First-principles data

We ran CCSD(T)//ωB97X-D3(BJ) on the gas-phase ion-pair formation e⁻ + GeMe(NH2)3 → Ge(NH2)3⁺ + CH3⁻ + e⁻ (remark: not checked against measurements) and found that its thermochemical threshold energy at 0 K is 9.36 eV. We ran PBE0-D3(BJ)//ωB97X-D3(BJ) on gas-phase dissociative attachment (e + Mo(CO)₅(PF₃) → CO + Mo(CO)₄(PF₃)⁻) (remark: not checked against measurements) and found that its thermochemical threshold energy at 0 K is -0.38 eV.